Calculated properties

DFT (PBEsol) predicts that Al at the Σ3 symmetric tilt boundary with (111) boundary plane and [11̄0] tilt axis in fcc Cu (one impurity atom per 0.66 nm²) (remark: only its sign in r2SCAN was checked against measurements) has a Δ(2γ_int) per solute atom in the Rice-Wang model, solute at its most stable site on either fracture surface (negative = embrittling) of -0.18 eV.